DFT results

Task: estimate the r²SCAN+D3(BJ) result for MgLa2Y in P4mm.
Answer: volume 31.9 Å³ per atom